According to r2SCAN meta-GGA, ScAlO3 (R3c) has a flatness of the equilibrium shape of 1.
At the r2SCAN meta-GGA level, the KBa3CaB3N6(10-10) surface (R-3m) shows a surface energy of 1.89 J/m².
At the r2SCAN+rVV10 level, the RbAcS2(10-14) surface (R-3m) shows a surface energy of 0.48 J/m².
According to r2SCAN meta-GGA, chalcopyrite CdSiP2 has a net moment of 0.00 μB per atom.
At the r2SCAN+rVV10 level, CsKIn2F6 (Pmn21) shows an energy of formation of -2.77 eV per atom.
At the HSE06 hybrid DFT level, Sr5Ru3H16 (R3m) shows a calculated band gap with spin-orbit coupling of 2.52 eV.
According to HSE06 hybrid DFT, Tl2TiO5 (Pnma) has a calculated band gap of 1.92 eV.
According to r2SCAN+rVV10, Sn2O3 (R-3) has an exfoliation energy of 15.3 meV/Å².
At the r2SCAN meta-GGA level, Ti6C5 (P3112) shows a density of 4.72 g/cm³, an energy above competing phases of -23 meV/atom, a cohesive energy of 7.00 eV/atom and a states at Fermi level of 0.27 per eV per atom.
According to learned potential, on a structure that it relaxed and DFT didn't, the CsCl-type NiGa(110) surface (slab: large) has an adsorption energy of CO by a learned potential, on a structure that it relaxed and DFT didn't of -0.88 eV.
At the r2SCAN meta-GGA level, the (100) surface of BaAuSb (F-43m) (remark: perhaps lowered by a distortion) shows a surface energy of 0.27 J/m².
At the r2SCAN meta-GGA level, Nb10ZnAl4 (P2/m) shows a density of 7.18 g/cm³, an energy above competing phases of 14 meV/atom, a cohesive energy of 5.65 eV/atom and a states at Fermi level of 0.74 per eV per atom.
At the r2SCAN+rVV10 level, Cs2NiO2 (I4/mmm) shows a shear modulus of 11 GPa and a Young's modulus of 29 GPa.
According to r2SCAN meta-GGA, AmSiO4 (I41/amd) has an energy of formation of -2.97 eV per atom.
According to HSE06 hybrid DFT, Cu2GaAlS4 (I-4) has a net moment of 0.00 μB per atom.
At the r2SCAN meta-GGA level, YScCu5Be2Al3 (C2) shows a mean energy of a set of vacancies of 1.69 eV.
At the r2SCAN meta-GGA level, the (11-1) surface of In8Ga23IrO48 (P1) shows a surface energy of 0.66 J/m².
According to r2SCAN+rVV10, Ba4Pt2HfTiO12 (P63mc) has an energy of formation of -2.73 eV per atom.
At the r2SCAN+rVV10 level, Pt4Ga3I (P4/mmm) shows a net moment of 0.00 μB per atom.
According to r2SCAN meta-GGA, the Ti2TaO2N(20-21) surface (P3121) has a work function of 3.80 eV.
According to DFT (PBEsol), ScRh4Si2 (P42/mnm) has a volume of 14.7 Å³ per atom.
At the r2SCAN+rVV10, without spin-orbit coupling, over all directions level, Mg2CdBe2Te5 (Cc) shows a mean electron mass of 0.54 electron masses.
According to r2SCAN+rVV10, Mg4HfTi3N8 (C2/m) has a volume of 10.1 Å³ per atom.
According to r2SCAN meta-GGA, YPt3Be2 (P6/mmm) has a net moment of 0.00 μB per atom.
According to r2SCAN meta-GGA, Li3YPt2In2 (R3m) has a density of 8.45 g/cm³, an energy above competing phases of 34 meV/atom, a cohesive energy of 3.85 eV/atom and a states at Fermi level of 0.40 per eV per atom.
According to r2SCAN+rVV10, Ru2VIn (Fm-3m) has a density of 10.41 g/cm³, an energy above competing phases of 50 meV/atom, a cohesive energy of 5.48 eV/atom and a states at Fermi level of 0.15 per eV per atom.
At the r2SCAN meta-GGA level, the MnGa3Nb12O35F(110) surface (P1) shows a surface energy of 0.66 J/m².
At the r2SCAN+rVV10 level, Pd3Pb3Bi4 (Immm) (spin polarization neglected) shows a states at Fermi level of 0.455 per eV per atom.
According to r2SCAN meta-GGA, the FeNi3Si8(111) surface (Pm-3m) (remark: on (111), O next to Si, H to Ni) has a barrier to splitting gaseous H2O in r2SCAN of 0.22 eV, a barrier to splitting adsorbed H2O in r2SCAN of 0.47 eV and a transition-state energy for splitting H2O in r2SCAN of 0.22 eV.
At the the study of doping limits (r2SCAN, against HSE06's band edges) level, K2TaNbO6 (P-1) shows a n-type doping limit below the conduction-band bottom of 0.11 eV.
At the r2SCAN meta-GGA level, Mg3Os2O8 (C2/m) shows a net moment of 0.00 μB per atom.
According to HSE06 hybrid DFT, SrFe7Sc15InS32 (Cm) (remark: the magnetic order is undecided) has a largest atomic moment of 3.51 μB and a magnetisation of 0.04 T.